Within DFT (r2SCAN), an O atom (bonded to 1 In and 3 Zn; 2.66 Å from the defect) at an O vacancy holding one H (charge -1; as H on metal; the missing O was bonded to 1 In, 1 Ga and 1 Zn; nearest metals In at 1.7 Å, Ga at 1.8 Å, Zn at 2.1 Å, Zn at 2.8 Å and Ga at 3.1 Å) in amorphous phase of InGaZnO₄ (3 K/ps quench) (remark: not checked against measurements; a learned potential made the glass; metals trap two of the electrons, and in HSE06 such forms are almost never as stable as charge +1; without the cell's charged background, about 0.2 eV higher per unit of positive charge; with the core hole its sign may differ) is found to have an O 1s binding energy shift in the initial-state approximation, relative to the O mean in the pristine film of -0.17 eV and an O 1s binding energy shift in the initial-state approximation, relative to the same atom without the defect of -0.40 eV.